Computed values

R-3c AlF3(10-11) on R-3m Ba3As2O8(0001) by r²SCAN+rVV10 → work of interfacial separation 0.18 J/m^2, shortest nearest-neighbor distance across the interface 2.84 Å, interface dipole (ID) 0.14 eV